Computed values

Compound  Case  Method  Remark  ΔE$_{B}$(O 1s, initial state) with respect to the pristine-film O average [eV]  O 1s BE shift (initial state only, same atom, defective minus pristine) [eV]
amorphous InGaZnO4  O atom (bonded to 2 In and 2 Ga; 3.61 Å from the defect) at an O vacancy holding one H (charge -1; as H on metal; the missing O was bonded to 3 In and 1 Ga; nearest metals In at 1.6 Å, In at 1.8 Å, In at 2.2 Å, Zn at 3.5 Å and Ga at 3.6 Å)  r2SCAN  not checked against measurements; a learned potential made the glass; metals trap two of the electrons, and in HSE06 such forms are almost never as stable as charge +1; without the cell's charged background, about 0.2 eV higher per unit of positive charge; with the core hole its sign may differ  -0.07  -0.26